[r²SCAN+rVV10] short-circuited SrIrO₃(001)/wurtzite GaN(0001)/SrIrO₃(001) capacitor with IrO₂-terminated electrodes, 8 cation planes thick, cubic perovskite SrIrO3 strained to fit the film, single domain, at the interface that the polarization points toward (remark: not checked against measurements; an electrode reconstructed; an interface reacted): areal density of contacts from the film's Ga to the electrode's O = 7.6 per nm², shortest length of contacts from the film's Ga to the electrode's O = 1.88 Å, mean length of contacts from the film's Ga to the electrode's O = 1.91 Å, areal density of contacts from the film's Ga to the electrode's Ir = 13.9 per nm², shortest length of contacts from the film's Ga to the electrode's Ir = 2.43 Å, mean length of contacts from the film's Ga to the electrode's Ir = 2.83 Å